Computed values

Formula	Case	Method	Remark	Result
Ge(110), with one H on each top Ge atom	etch step (*Ge)(*GeH)2Ge• + CH3Cl(g) → (*Ge)(*GeH)2GeCl + CH3(g) (the dangling bond taking Cl from CH3Cl), 1.36 nm² cell	r2SCAN+rVV10	its k-points omit Γ, so the gap may be too wide	highest occupied level of the slab (before the step, relative to vacuum) -4.88 eV; lowest unoccupied level of the slab (before the step, relative to vacuum) -4.07 eV; highest occupied level of the slab (after the step, with any gaseous product gone, relative to vacuum) -5.20 eV
amorphous Si3N4 with surface concentrations [F] = 4.3 nm⁻² and [NH] = 4.3 nm⁻²	etch step (*N)2(*NH)SiF + HF(g) + NH3(g) → (*N)(*NH)SiF2 + *NH + NH3(g) (HF breaking the Si-N back bond (to *N), with NH3 as the proton's relay), reacting Si: initial d(Si-F) = 1.59 Å, d(Si-N) = 1.69, 1.80, 1.84 Å, 1.84 Å bond broken, 1.16 nm² supercell	r2SCAN+rVV10	one patch of a glass that a learned potential made; one site of one small amorphous model; the surface is metastable, as it has a lower form	highest occupied level of the slab (before the step, relative to vacuum) -6.24 eV; lowest unoccupied level of the slab (before the step, relative to vacuum) -2.20 eV
pristine α-quartz SiO2(0001) reconstructed to close the surface with siloxane bridges	reaction N2H4 → NHNH2* + H* (dissociative adsorption), 1.44 nm² supercell	r2SCAN+rVV10	one edge is a state of the slab's back	highest occupied level of the slab (before the step, relative to vacuum) -8.78 eV; lowest unoccupied level of the slab (before the step, relative to vacuum) -2.26 eV
4H-SiC(0001):H, one H atom per outermost Si	reaction Si-H* + SiH3(NiPr2) → Si-SiH3* + HNiPr2 (ligand exchange on a hydrogen-ended surface), 0.98 nm² supercell	r2SCAN+rVV10	on the hexagonally stacked one of this polytype's two terraces	highest occupied level of the slab (before the step, relative to vacuum) -6.13 eV; lowest unoccupied level of the slab (before the step, relative to vacuum) -3.29 eV; highest occupied level of the slab (after the step, with any gaseous product gone, relative to vacuum) -6.13 eV; lowest unoccupied level of the slab (after the step, with any gaseous product gone, relative to vacuum) -3.29 eV
clean Si(111)-2×2 with adatoms	reaction SiF4(g) → SiF3* + F* (dissociative adsorption; SiF3 goes to the Si rest atom and F to the Si adatom) at an adatom and the nearest rest atom (bare Si and bare Si), 1.54 nm² cell	r2SCAN+rVV10	its k-points omit Γ, so the gap may be too wide	highest occupied level of the slab (before the step, relative to vacuum) -5.12 eV; lowest unoccupied level of the slab (before the step, relative to vacuum) -4.34 eV
pristine (111) facet of bixbyite-phase Y2O3	etch step *Y + *OH + HCl(g) → *Y-Cl + H2O(g) (HCl turning OH into H2O; once the site has reacted with 1 HCl), 1.94 nm² surface cell	r2SCAN+rVV10	-	highest occupied level of the slab (after the step, with any gaseous product gone, relative to vacuum) -6.04 eV; lowest unoccupied level of the slab (after the step, with any gaseous product gone, relative to vacuum) -2.52 eV; change in the cell's outward dipole (after the step, with any gaseous product gone, from the surface before the step) -0.29 e Å
fluorinated α-Al2O3(1-102), with 8.2 terminal F and 8.2 bridging F per nm²	etch step *AlF + *O + HF(g) + H2O(g) → *AlF-F + *O-H + H2O(g), where F is shared with Al (HF splitting its H-F bond over AlF and O, with H2O as the proton's relay), at a site with one Al that starts bonded to O at 1.83, O at 1.85, O at 1.88, O at 1.94, O at 2.00 and F at 1.93 Å, 1.22 nm² cell	r2SCAN+rVV10	the surface is metastable, as it has a lower form	highest occupied level of the slab (before the step, relative to vacuum) -11.29 eV; lowest unoccupied level of the slab (before the step, relative to vacuum) -5.05 eV
pristine GaN(10-10)	etch step (*N)2(*NH)GaBr → the surface without it + GaBr(g) (GaBr leaving; once the site has reacted with 1 HBr), 0.99 nm² surface cell	r2SCAN+rVV10	-	highest occupied level of the slab (before the step, relative to vacuum) -6.33 eV; lowest unoccupied level of the slab (before the step, relative to vacuum) -4.34 eV; highest occupied level of the slab (after the step, with any gaseous product gone, relative to vacuum) -5.53 eV; lowest unoccupied level of the slab (after the step, with any gaseous product gone, relative to vacuum) -5.03 eV